DFT results

Compound, Space group, System, Theory, Isotropic ¹³C hyperfine coupling a [MHz], Axial ¹³C hyperfine coupling b (A∥ = a + 2b) [MHz], Net spin on the atom (in its Voronoi cell) [electrons]
diamond (carbon), -, "pair made of Ge on a lattice site and O on a lattice site, charge -1, spin 1/2, about C1 symmetry, nucleus: C with 1 O at 1.31 Å and 3 C at 1.50 to 1.53 Å, 3.03 Å from the atom with the most spin", DD-PBE0 on HSE06 geometries, 26.0, 4.55, 0.030
3C-carborundum, "F-43m, no. 216", "Mg atom occupying a Si lattice site, 3C polytype, charge -1, spin 1/2, about C3v symmetry, nucleus: C with 3 Si at 1.82 to 1.83 Å and 1 Mg at 2.06 Å, 3.44 Å from the atom with the most spin, mean of 3 alike", PBEsol on HSE06 geometries, 2.75, 4.67, 0.045